DFT results

crystal, symmetry, case, method, remark, result
Pd2Te, P63/mmc, -, HSE06, -, density of states within about 0.2 eV of the Fermi level 0.511 states/eV per atom
CrSO6, P4/mmm, -, PBEsol, -, density of states within about 0.2 eV of the Fermi level 0.534 states/eV per atom; spin polarisation near the Fermi level 2.13 %; largest spin moment on one atom 0.565 μB
TmMg3, Pm-3m, using the TmIn3 cell parameters, LDA, -, density of states within about 0.2 eV of the Fermi level 4.836 states/eV per atom; mean Fermi velocity 0.830 10⁵ m/s; spin polarisation near the Fermi level -84.05 %; largest spin moment on one atom 1.259 μB
Sr5Ag, P4/mmm, (100)-plane biaxial strain: -1%, r2SCAN+SOC, -, density of states within about 0.2 eV of the Fermi level 1.039 states/eV per atom
In2Au4SbAs, I4/mmm, -, WC, doubtful, density of states within about 0.2 eV of the Fermi level 0.446 states/eV per atom
NpPt, Cmcm, -, r2SCAN, -, density of states within about 0.2 eV of the Fermi level 0.933 states/eV per atom; mean Fermi velocity 3.764 10⁵ m/s; spin polarisation near the Fermi level 36.92 %; largest spin moment on one atom 3.670 μB
Ni3Ag2Ga, Cmmm, -, HLE17, -, density of states within about 0.2 eV of the Fermi level 0.440 states/eV per atom
YScAu2Sn2, P3m1, -, r2SCAN, "doubtful: the average over energy may be far from the value at the Fermi level itself, and can even change the other way", density of states within about 0.2 eV of the Fermi level 0.212 states/eV per atom
SnReS4, C2/m, at 6 GPa, r2SCAN-L, -, density of states within about 0.2 eV of the Fermi level 0.577 states/eV per atom; largest spin moment on one atom 0.000 μB
Ti2FeIr2PdAl2, P-4m2, -, r2SCAN, -, density of states within about 0.2 eV of the Fermi level 0.423 states/eV per atom; spin polarisation near the Fermi level 29.96 %; largest spin moment on one atom 1.619 μB
Ti5Co3, P4/mmm, at p = 6 GPa, PBEsol, -, density of states within about 0.2 eV of the Fermi level 0.865 states/eV per atom; spin polarisation near the Fermi level 0.50 %; largest spin moment on one atom 0.332 μB
MgSc2N, P63/mmc, (0001)-plane biaxial strain: +3%, PBEsol, -, "density of states within about 0.2 eV of the Fermi level 0.990 states/eV per atom; energy relative to the unstrained cell 19.78 meV/atom; mean in-plane stress, positive in tension 5.936 GPa"